Simulation summary

formula	case	theory	Wiberg index of the tungsten–carboxyl oxygen bond	Wiberg bond index between W and the amine N of the ligand	Wiberg bond index for W–O(oxido)	minimum W–OH Wiberg bond order	greatest Wiberg bond index from W to a hydroxido ligand	WBI for the W–O_water bond
aqueous-phase [WO(C2H4NO2)(OH)2(H2O)]	distorted octahedral, doublet, ligand bound by 1 amine N and 1 carboxyl O; ligand, in any protonation state: glycinate	ωB97M-V/SMD//B3LYP-D4 with no outer waters	0.47	0.26	1.74	0.75	0.80	0.32